crystal	symmetry	case	theory	remark	result
epitaxial Re strained to the in-plane lattice of Al(100)	-	3 atomic layers thick	r2SCAN+rVV10	-	work function, φ 4.81 eV; shortest distance between the first layer and substrate Al atoms 2.68 Å; magnitude of the Hirshfeld spin moment per top-layer atom 0.00 Bohr magnetons; ε$_{d}$ − E$_{F}$ (top layer) -0.79 eV
free-standing 2H-WTe$_{2}$ monolayer with an Te interstitial inside the layer	-	-	HSE06	the same atoms are lower as another defect; such sites, shapes and spins missed their lab check	total spin magnetisation (q = +2) 0.0 Bohr magnetons; total spin magnetisation (q = +1) 1 Bohr magnetons
AlH2(iPr-amd) adsorbed on Al/Co-terminated CoAl(110)	-	iPr-amd: N,N'-diisopropylacetamidinate	detailed balance with unit sticking on RPBE//rev-vdW-DF2	the same calculation in rev-vdW-DF2 missed its lab check on binding energies	log10(k$_{des}$/s⁻¹) at 200 °C -8.0; log10(k$_{des}$/s⁻¹) at 300 °C -3.4; log10(k$_{des}$/s⁻¹) at 400 °C -0.2
α-quartz SiO2	P3221	vacancy of Si, net spin 0 μB at charge -2 and 1 μB at charge -3	DD-r2SCAN	an unsure charge correction	(-2/-3) CTL above the VBM 6.81 eV; (-2/-3) CTL below the CBM 3.78 eV
one gallium atom on an unsupported, defect-free monolayer of 1H-TaS$_{2}$	-	-	r2SCAN+rVV10 on rev-vdW-DF2 geometries	this method missed its lab check; noisy, as this method makes the sheet falsely magnetic	E$_{b}$ at the lowest-energy site, relative to the free atom (positive = bound) 3.06 eV; energy at the penetration transition state, referenced to the free atom 1.71 eV
InMo6S8	R-3	r2SCAN structure	LAK + Boltzmann transport with a constant mean free path	the same calculation in r2SCAN missed its lab check; the mean Hall coefficient's sign depends on the scattering that is assumed	apparent carrier conc. n$_{Hall}$ at 295 K (from magnitude of avg. R$_{H}$) 0.805 ×10²² cm⁻³; μ$_{H}$/λ at 295 K (mean free path λ in nm) 1.82 cm²/Vs
amorphous indium gallium zinc oxide with an atomic ratio of In:Ga:Zn = 3:1:2	-	O atom (bonded to 2 In and 1 Zn at 1.88 to 2.07 Å), undefected host, quenched structure no. 4	LAK on r2SCAN geometries	such values missed their lab check; a learned potential made the glass	oxygen-17 quadrupolar coupling C_Q 4.56 MHz
W-substituted SnO$_{2}$ (P42/mnm, 2.08% of the Sn sublattice, dopant concentration 5.7×10²⁰ cm⁻³)	-	neutral dopants in a periodic supercell, undoped r2SCAN lattice parameters, without SOC	TASK on r2SCAN geometries	not checked against measurements; dopant states pin the Fermi level, so the carrier count is an estimate	energy shift of the top of the valence band on doping, with the cores of the host atoms lined up -0.023 eV; spectral weight retained by the valence band edge 98 %; atom-projected weight of W at the valence band edge E$_{V}$ 0.0 %; minority-spin VBM minus majority-spin VBM -0.002 eV; doping-induced conduction band edge shift (aligned at the host cores) 0.028 eV; fraction of spectral weight preserved at the conduction band edge 98 %
In3AlAs4	P-43m	Cr on In's site, an ordered alloy	r2SCAN+rVV10 with HSE06 band edges	spin-orbit coupling matters here, and is left out; less sure for a partly filled d or f shell; this method missed its lab check	(+1/0) CTL above the VBM 0.29 eV; donor ionization energy (+1/0) 0.75 eV; acceptor ionization energy (0/-1) 0.78 eV; (0/-1) CTL below the CBM 0.26 eV
wurtzite beryllia	-	lithium incorporated on the beryllium sublattice, ground-state configuration in each charge state	HSE06	not checked against measurements	defect relaxation volume for q = 0 5.6 Å³; slope of the defect formation energy versus biaxial strain in the (001) plane (tensile positive) for charge state 0 -188 meV/%; strain derivative of the defect formation energy under uniaxial tension along [100], charge state 0 -70 meV/%
acetic acid adsorbed on θ-TaN(0001), with a full layer of NH in the places of the next N	-	non-dissociative adsorption, θ = 1.12 nm⁻²	r2SCAN+rVV10	an idealized termination	net Bader charge of the adsorbate -0.04 e; change in work function on adsorption (ΔΦ) -0.07 eV
electron-induced ion-pair dissociation of gaseous Pd(CO)$_{3}$ into CO⁺ and Pd(CO)$_{2}$⁻	-	-	B2GP-PLYP-D3(BJ)//ωB97X-D3(BJ)	not checked against measurements	reaction threshold energy from thermochemistry at 0 K 14.33 eV